Calculated properties

Crystal; Symmetry; Case; Theory; Remark; Result
InGaAl3Sb5; P1; Tl substituting for Al (site 3 of 3), 1 in 9; DFT-r2SCAN; -; "unit cell dimension a 4.434 Å; cell length b 6.278 Å; unit-cell parameter c 11.74 Å; average nearest-neighbor distance at the 4-coordinate dopant site 2.855 Å; volume change per atom 1.406 %"
La2NiCuO6; R-3; (11-20) surface, 5.4 Å film; DFT-HSE06; doubtful: it includes the strain energy of another functional's geometry; surface energy σ 0.57 J/m2
monoclinic Pd2Hf2Te7Cl; C2/m, #12; near pair; optB88-vdW; doubtful: it includes the strain energy of another functional's geometry; pair interaction energy (negative = attractive) -0.114 eV
hexagonal Al3PdCa3Ge2 (10-10) surface; P-62m, #189; d_slab = 6.0 Å; DFT-HSE06; doubtful; N(E) within ~0.2 eV of E_F 0.678 states/eV per atom